We ran r²SCAN+rVV10//rev-vdW-DF2 on the reaction IrCp(CO)2* → IrCp(CO)* + CO* on Al/Ir-terminated IrAl(110) (remark: the same calculation in rev-vdW-DF2 missed its lab check) and found that its activation energy (E<sub>a</sub>) relative to the adsorbed reactant state is 0.23 eV and its apparent activation energy relative to the gas-phase reactant is -3.06 eV. When the reaction O(surface) + 2 HF(g) → 2 F(surface) + H2O(g) on InGaZnO<sub>4</sub> (amorphous, initially bare) after 2-for-1 substitution of F for O at 6.0 O sites per square nanometer (1.16 nm² surface cell) is calculated with r²SCAN+rVV10 (remark: not checked against measurements; one patch of a glass that a learned potential made), the average reaction energy from zero to this coverage is -1.90 eV and the incremental reaction energy, averaged from 3.4 per nm² up to this coverage is -1.68 eV. We ran r²SCAN+rVV10 on CoCp(CO)2 adsorbed on β-Si3N4(0001) with 6.0 F and 6.0 NH per nm² (coverage 0.67 × 10¹⁴ cm⁻², molecular state) and found that its shortest adsorbate-surface C(ads)···H(surf) contact (non-bonded) is 2.51 angstrom, its largest change in Co-C bond length on adsorption is -0.040 angstrom and its maximum adsorption-induced C–C bond length change is -0.028 angstrom. When an O atom (bonded to 3 Ga at 1.90 to 2.00 Å) in amorphous gallium zinc oxide with an atomic Ga:Zn ratio of 2:1 (pristine, quenched model 1) is calculated with HSE06 on r²SCAN geometries (remark: such values missed their lab check; a learned potential made the glass), the C_Q(¹⁷O) is 6.96 MHz.